Computed values

Crystal; Symmetry; Case; Functional; Remark; Result
clean wz-ZnO(10-10) surface; -; "C atom (in C9H24HfN3; bonded to 3 H and N; one of 3 alike) of the adsorbed product of the step Hf(NEtMe)4 → Hf(NEtMe)3* + NEtMe*, coverage 0.75 per nm²"; HSE06 ΔSCF on r2SCAN+rVV10 geometries; "not checked against measurements; the product may have lower forms"; C 1s binding energy shift vs. C bound to 3 H and N in gaseous TEMAH 0.06 eV
CHC(O)CHCCHC* on Ru(0001); -; -; r2SCAN+rVV10//rev-vdW-DF2; the same calculation in rev-vdW-DF2 missed its lab check; formation energy E_f with respect to gaseous CH4, H2O and H2 6.68 eV
aqueous-phase Si–O bond scission by H3PO4 + H3O⁺ in the SiO2 model cluster Si(OSiH3)2F-OSiH3; -; 3 further explicit waters, etchant at 1 mol/L, its parts already together, associative path; B3LYP-D4/C-PCM; this method missed its lab check; Gibbs free energy increase at 25 °C between the two points that define the ωB97M-V barrier 55.0 kJ/mol
oxygen vacancy after N addition in the near-interface region of Al2O3 (amorphous) on In2O3(001) (bixbyite); -; 0.1 Å into the amorphous Al2O3 from interface 1; r²SCAN; "one site in one model; includes a wider rearrangement of the stack; not checked against measurements"; "dissociation energy for release of a free N atom, defect charge q = +1 in both initial and final states 3.33 eV; dissociation energy for release of a free N atom, defect charge q = 0 in both initial and final states 3.96 eV"
amorphous SiO2 with 4.1 × 10¹⁴ OH groups/cm²; -; reaction O-H* + SiH2(NHtBu)2 → O-SiH(NHtBu)2* + H2 (first ligand exchange), 1.45 nm² cell; r2SCAN+rVV10; "this method missed its lab check on barriers; one patch of a glass that a learned potential made"; "reaction barrier with respect to the adsorbed initial state 1.74 eV; relative energy of the TS (separated reactants = 0) 0.42 eV; E(TS) − E(adsorbed products) 2.46 eV; overall energy barrier including desorption (largest rise from any state to a subsequent one) 1.74 eV"
I/NiAl(100) adlayer system with atomic I on the Al termination; -; 1.0 nm² cell; r2SCAN+rVV10//rev-vdW-DF2; not checked against measurements; "E_f per adsorbate at 7.0 nm⁻² (average, referenced to I2(g)) -2.22 eV; E_f per adsorbate at 8.0 nm⁻² (average, referenced to I2(g)) -1.94 eV; E_f per adsorbate at 9.0 nm⁻² (average, referenced to I2(g)) -1.68 eV"
pair of neutral Be and K atoms in vacuum; -; lowest electronic state found, the interaction energy over the bare nuclei's repulsion; scalar-relativistic r2SCAN; not checked against measurements; "screening function of the repulsive pair potential at 2.2 Å 0.00215; screening function of the repulsive pair potential at 2.4 Å 0.00121; screening function of the repulsive pair potential at 2.6 Å 0.000432; screening function of the repulsive pair potential at 2.8 Å -0.000320; screening function of the repulsive pair potential at 3 Å -0.000796"
dissociation of adsorbed SiHI into SiI* and H* on Si-terminated NbSi2(10-12); -; -; harmonic transition-state theory on optB88-vdW//rev-vdW-DF2; "the same calculation in rev-vdW-DF2 missed its lab check on barriers; a pose with a barely broken bond is lower"; log10 of the reverse rate coefficient in s⁻¹ per surface site at 300 °C, for unit coverages of the reacting species 9.2
amorphous Ta2O5 with 4.7×10¹⁴ OH/cm²; -; reaction O-H* + MoO2Br2 → O-MoO2Br* + HBr, 1.27 nm² cell, gas at 10 Pa; transition-state theory on ωB97M-V//r2SCAN+rVV10; "r2SCAN+rVV10 missed its lab check on sticking probabilities; a lower path may exist; one patch of a glass that a learned potential made; the product isn't quite the equation's; the slab has a lower form; with estimated vibrations"; log10 k_r (reverse reaction, k_r in s⁻¹) at 250 °C 9.6
gaseous GaMe2(vinyl)⁻; -; doublet, anion of: dimethyl(vinyl)gallium; ωB97X-D3(BJ); the ion is at best metastable; "shortest distance from the central gallium atom to a ligand carbon atom 2.012 angstrom; longest Ga–C distance from the central atom to a ligand 2.030 angstrom; smallest C–Ga–C valence angle 110 degrees; max. bond angle C-Ga-C 112 degrees"
the gas-phase dissociative ionization e⁻ + Al(nPr)Cl → AlCl⁺ + nPr + 2 e⁻; -; -; B2GP-PLYP-D3(BJ)//ωB97X-D3(BJ); not checked against measurements; E_th (thermochemical, 0 K) 10.41 eV
amorphous In-Ga-Zn oxide (In:Ga:Zn = 1:1:4); -; O atom (bonded to 1 In, 1 Ga and 1 Zn at 1.83 to 2.06 Å), defect-free, quenched sample 3; r²SCAN; "such values missed their lab check; a learned potential made the glass"; "¹⁷O C_Q -4.31 MHz; electric field gradient asymmetry parameter 0.83"
gas-phase dissociation n-C4F9⁺ → 1-C4F8⁺ + F; -; parent molecule: nonafluorobutyl radical; ωB97M-V//ωB97X-D3(BJ); not checked against measurements; reaction energy for dissociation at 0 K 3.81 eV
interface between Si4O5N2 and Si(001); -; Si dangling bond (backed by three Si, a centre of the Pb family) near the interface, 0.9 Å into the Si from interface 1, total charge 0, reaction: Si-H + HF → Si-F + H2; r2SCAN+rVV10; "one path at one site in one model; the reactants have a lower arrangement; not checked against measurements"; initial-state energy E_IS referenced to the isolated neutral passivated dangling bond and HF(g) 0.34 eV
pristine TiN(100) against an amorphous SiO2 surface carrying 4.1 OH groups per nm²; -; initial uptake of RuO4 with no inhibitor, precursor at 10 Pa; transition-state theory on rev-vdW-DF2//r2SCAN+rVV10 (no better than guessing on published processes); "this method missed its lab check on sticking probabilities; first steps on ideal surfaces, not a film's selectivity; one patch of a glass that a learned potential made; the limits are for a further step that takes 1 s or no time; the slab has a lower form; this approach missed its lab check on selectivity; uptake on TiN(100) may be too high"; "lower bound of log10 of the TiN(100)-to-SiO2 uptake-rate ratio at 150 °C 12.2; lower bound of log10 of the TiN(100)-to-SiO2 uptake-rate ratio at 250 °C 10.7; lower bound of log10 of the TiN(100)-to-SiO2 uptake-rate ratio at 350 °C 9.6; upper-bound log10 uptake-rate ratio TiN(100)/SiO2 at 150 °C 24.7; upper-bound log10 uptake-rate ratio TiN(100)/SiO2 at 250 °C 23.1; upper-bound log10 uptake-rate ratio TiN(100)/SiO2 at 350 °C 21.9"
hexagonal Pd2Ge; P-62m; r2SCAN structure; LAK + Boltzmann transport with a constant mean free path; "the same calculation in r2SCAN missed its lab check; the mean Hall coefficient's sign depends on the scattering that is assumed"; "ordinary Hall effect (OHE) coefficient in a weak a-axis magnetic field at 295 K (negative for electrons) 4.80 ×10⁻¹⁰ m³/C; normal Hall coefficient at 295 K in a weak magnetic field parallel to c (negative for n-type conduction) -2.91 ×10⁻¹⁰ m³/C; ordinary Hall effect (OHE) coefficient averaged over orientations at 295 K (weak field, negative for electrons) 2.23 ×10⁻¹⁰ m³/C"